Simulation summary

Calculations on an O vacancy in amorphous In-Ga-Zn oxide (In:Ga:Zn = 3:2:1) with hybrid DFT (HSE06) (remark: a learned potential made the glass; not checked against measurements) yield a standard deviation over samples of the long-range migration barrier from the deepest site (charge +2) of 0.21 eV.